Computed values

1. amorphous In-Ga-Zn oxide (In:Ga:Zn = 1:3:2), O atom (bonded to 1 In, 1 Ga and 1 Zn at 1.81 to 2.17 Å), defect-free, quenched sample 1: r2SCAN with semicore states (remark: such values missed their lab check; a learned potential made the glass) quadrupole coupling C_Q of ¹⁷O 4.86 MHz
2. amorphous In-Zn oxide (In:Zn = 1:5), O atom (bonded to 5 Zn; 3.92 Å from the defect) at an O vacancy holding one H (charge -1; as H on metal; the missing O was bonded to 4 Zn; nearest metals Zn at 1.8 Å, Zn at 1.9 Å, Zn at 2.1 Å, Zn at 2.7 Å and Zn at 3.1 Å): DFT-r2SCAN (remark: such values missed their lab check; a learned potential made the glass; it may ionize in a larger cell; metals trap two of the electrons, and in HSE06 such forms are almost never as stable as charge +1) quadrupole coupling C_Q of ¹⁷O -1.27 MHz, field-gradient asymmetry η 0.80
3. amorphous InGaZnO4 of low density (4.75 g/cm³), O atom (bonded to 3 In; 3.12 Å from the defect) at an O vacancy holding two H (charge +2; as one H on metal and a hydroxyl; the missing O was bonded to 2 In, 1 Ga and 1 Zn; nearest metals Zn at 2.0 Å, Ga at 2.1 Å, In at 2.6 Å, In at 2.7 Å and Ga at 3.3 Å): LAK on r2SCAN geometries (remark: such values missed their lab check; a learned potential made the glass) quadrupole coupling C_Q of ¹⁷O 4.89 MHz
4. amorphous In-Ga-Zn-O (In:Ga:Zn = 1:3:6), O atom (bonded to 2 In, 1 Ga and 1 Zn; 3.84 Å from the defect) at interstitial H (charge +1; as a hydroxyl; nearest metals Zn at 2.5 Å, Zn at 2.5 Å, Zn at 2.5 Å, In at 2.6 Å and Zn at 3.1 Å): DFT-r2SCAN (remark: such values missed their lab check; a learned potential made the glass) quadrupole coupling C_Q of ¹⁷O 2.48 MHz, field-gradient asymmetry η 0.79
5. amorphous In-Ga-Zn-O (In:Ga:Zn = 3:1:2), O atom (bonded to 1 In and 2 Zn at 1.88 to 2.04 Å), no defects, quench #5: DFT-r2SCAN (remark: such values missed their lab check; a learned potential made the glass) quadrupole coupling C_Q of ¹⁷O 4.01 MHz, field-gradient asymmetry η 0.52
6. amorphous In-Ga-Zn-O (In:Ga:Zn = 1:1:2), O atom (bonded to 2 In and 2 Zn at 1.99 to 2.12 Å), no defects, quench #6: r2SCAN with semicore states (remark: such values missed their lab check; a learned potential made the glass) quadrupole coupling C_Q of ¹⁷O -1.16 MHz
7. amorphous In-Ga-Zn-O (In:Ga:Zn = 5:1:3), O atom (bonded to 2 In and 2 Zn; 3.62 Å from the defect) at interstitial H (charge +1; as a hydroxyl; nearest metals Zn at 2.3 Å, In at 2.6 Å, In at 2.7 Å, In at 2.8 Å and In at 2.9 Å): HSE06 on r2SCAN geometries (remark: such values missed their lab check; a learned potential made the glass) quadrupole coupling C_Q of ¹⁷O 2.47 MHz
8. amorphous In-Ga-Zn oxide (In:Ga:Zn = 10:1:1), O atom (bonded to 4 In; 3.49 Å from the defect) at interstitial H (charge -1; as a hydroxyl; nearest metals In at 2.6 Å, Ga at 2.7 Å, In at 2.7 Å, In at 3.1 Å and Zn at 3.2 Å): HSE06 on r2SCAN geometries (remark: such values missed their lab check; a learned potential made the glass; metals trap two of the electrons, and in HSE06 such forms are almost never as stable as charge +1; includes a lasting rearrangement of the glass; the sign means little, as η is near 1) quadrupole coupling C_Q of ¹⁷O 1.81 MHz